Calculated properties

1. KCl3 (potassium trichloride) (space group No. 2), S(Cl) defect (4-fold site), 1 out of 24: r2SCAN+D3(BJ)-ATM total magnetization of the cell 1 Bohr magnetons, highest spin moment of any atom 0.447 Bohr magnetons